Sc$_{2}$GeSe$_{4}$ [Fd$\bar{3}$m, #227] by PBEsol => bulk modulus 55 GPa
YFeB [P4/nmm] by LDA (remark: doubtful) => bulk modulus 69 GPa
AlCoRuNb [F$\bar{4}$3m, #216] by PBEsol => bulk modulus 225 GPa
AgMgP [P4/nmm, #129] by HSE12 => bulk modulus 85 GPa
BiIn$_{2}$Sb [P$\bar{4}$m2, #115] by LDA => bulk modulus 43 GPa
Ni$_{4}$Co$_{3}$W [I4/mmm, #139] by MACE-MPA-0 (machine-learned potential) => bulk modulus 228 GPa
MgSc4Ag2Zn [R-3m] by PET-OMat-S (machine-learned potential) => bulk modulus 68 GPa
NbCsO$_{3}$ [P4mm, #99] by SevenNet-l3i5 (machine-learned potential) => bulk modulus 64 GPa
SnCuHf [Pnma, #62] by SevenNet-0 (machine-learned potential) => bulk modulus 109 GPa
Cs2TaBr6 (cesium tantalum bromide) [Fm-3m] by PET-MAD-S 1.6 (machine-learned potential) => bulk modulus 12 GPa
GaPt$_{2}$Hg$_{2}$ [C2/c, #15] by PET-OMat-S (machine-learned potential) => bulk modulus 71 GPa
Ti9Mn3CN2 [P-3m1] by MACE-MPA-0 (machine-learned potential) => bulk modulus 146 GPa
ordered ZnS$_{0.5}$Te$_{0.5}$ [I$\bar{4}$2d, #122] by PBEsol => bulk modulus 63 GPa
GaPd$_{6}$Mg [P4/mmm, #123] by r2SCAN => bulk modulus 157 GPa
Ni2Mo2AgCu3 [P4mm] by PET-OMat-S (machine-learned potential) => bulk modulus 163 GPa
Al$_{2}$Fe$_{2}$Si [P$\bar{3}$m1, #164] by HSE06 => bulk modulus 180 GPa
Cu$_{7}$W [Fm$\bar{3}$m, #225], using the WRh$_{7}$ cell parameters by PET-OMat-S (machine-learned potential) => bulk modulus 85 GPa
Zn$_{4}$HgCdSe$_{6}$ [P3m1, #156] by PET-OMAD-S+D3(BJ) (machine-learned potential) => bulk modulus 62 GPa
ordered HgS$_{0.25}$Se$_{0.75}$ [P3m1, #156], using the Cd$_{4}$SSe$_{3}$ cell parameters by PET-OMat-S (machine-learned potential) => bulk modulus 51 GPa
Ni$_{2}$PtCo$_{2}$Fe$_{3}$ [Fmmm, #69] by EAM (force field) => bulk modulus 169 GPa
IrLaSiP [P4/nmm, #129] by PET-OMat-S (machine-learned potential) => bulk modulus 106 GPa
fluorite-type SnO2 [Fm-3m] by PBEsol => bulk modulus 209 GPa [experiment: SnO2 (P42/mnm): bulk modulus 212.3 GPa (adiabatic)]
CdGaPSe [R3m] by r2SCAN => bulk modulus 66 GPa
Ti4InC2O [P-6m2] by HISS => bulk modulus 191 GPa